Crystal & System & Functional & Result \\
\hline
gas-phase ligand exchange Pt(CH3)3Cp + AlCl3 → Pt(CH3)3Cl + AlCpCl2 & - & ωB97X-D3(BJ) & transition-state entropy at 298 K and 1 bar (relative to the separated reactants, singlet path, step 1 of 2) -194.7 J/(mol K); zero-point contribution to the transition-state enthalpy (relative to the separated reactants, singlet path, step 1 of 2) 3.9 kJ/mol \\
gas-phase reaction SiCl(NH2)3 + NH3 → Si(NH2)4 + HCl & - & ωB97X-D3(BJ) & transition-state entropy at 298 K and 1 bar (relative to the separated reactants, singlet path, step 1 of 2) -161.5 J/(mol K); zero-point contribution to the transition-state enthalpy (relative to the separated reactants, singlet path, step 1 of 2) 14.5 kJ/mol \\
gas-phase reaction Ru(cyclo[CHCHCHCHN])(EtCp) + Si(OH)3(Si(OH)3) → Ru(cyclo[CHCHCHCHN])(Si(OH)3) + Si(OH)3(cyclo[C(CH2CH3)CHCHCHCH]) & second reactant: a molecular model of an oxygen vacancy, which is an Si-Si bond; surface modeled: silica & ωB97X-D3(BJ) & transition-state entropy at 298 K and 1 bar (relative to the separated reactants, singlet path, step 1 of 2) -231.3 J/(mol K); zero-point contribution to the transition-state enthalpy (relative to the separated reactants, singlet path, step 1 of 2) 9.7 kJ/mol \\
gas-phase silylation Rh(acac)(cod) + SiH2Cl2 → Rh(SiHCl2)(cod) + Hacac & Hacac: acetylacetone (enol), acac: acetylacetonate, cod: 1,5-cyclooctadiene & ωB97X-D3(BJ) & transition-state entropy at 298 K and 1 bar (relative to the separated reactants, singlet path, step 2 of 2) -161.4 J/(mol K); zero-point contribution to the transition-state enthalpy (relative to the separated reactants, singlet path, step 2 of 2) -3.8 kJ/mol \\